Computed values

At the G0W0@ωB97X-D3(BJ)//ωB97X-D3(BJ) level, gaseous AlFCl2 (name: dichlorofluoroaluminium) (remark: not checked against measurements) shows a binding energy of occupied level 8 (counted from the highest, with levels of like energy grouped) of 25.7 eV and a binding energy of occupied level 9 (counted from the highest, with levels of like energy grouped) of 36.9 eV.
According to G0W0@ωB97X-D3(BJ)//ωB97X-D3(BJ), gaseous InCl(NMe3) (name: chloro(trimethylamine)indium) (remark: not checked against measurements) has a binding energy of occupied level 8 (counted from the highest, with levels of like energy grouped) of 14.7 eV, a binding energy of occupied level 9 (counted from the highest, with levels of like energy grouped) of 16.7 eV, a binding energy of occupied level 10 (counted from the highest, with levels of like energy grouped) of 17.0 eV, a binding energy of occupied level 11 (counted from the highest, with levels of like energy grouped) of 20.4 eV, a binding energy of occupied level 12 (counted from the highest, with levels of like energy grouped) of 22.7 eV and a binding energy of occupied level 13 (counted from the highest, with levels of like energy grouped) of 23.7 eV.
According to G0W0@ωB97X-D3(BJ)//ωB97X-D3(BJ), gaseous InH2(SiMe3) (name: dihydrido(trimethylsilyl)indium) (remark: not checked against measurements) has a binding energy of occupied level 8 (counted from the highest, with levels of like energy grouped) of 15.8 eV, a binding energy of occupied level 9 (counted from the highest, with levels of like energy grouped) of 22.1 eV, a binding energy of occupied level 10 (counted from the highest, with levels of like energy grouped) of 23.0 eV, a binding energy of occupied level 11 (counted from the highest, with levels of like energy grouped) of 23.8 eV and a binding energy of occupied level 12 (counted from the highest, with levels of like energy grouped) of 24.1 eV.
At the G0W0@ωB97X-D3(BJ)//ωB97X-D3(BJ) level, gaseous ZnCl2(OH2) (name: aquadichlorozinc) (remark: not checked against measurements) shows a binding energy of occupied level 8 (counted from the highest, with levels of like energy grouped) of 17.9 eV, a binding energy of occupied level 9 (counted from the highest, with levels of like energy grouped) of 18.6 eV, a binding energy of occupied level 10 (counted from the highest, with levels of like energy grouped) of 21.1 eV, a binding energy of occupied level 11 (counted from the highest, with levels of like energy grouped) of 24.0 eV, a binding energy of occupied level 12 (counted from the highest, with levels of like energy grouped) of 24.4 eV and a binding energy of occupied level 13 (counted from the highest, with levels of like energy grouped) of 34.6 eV.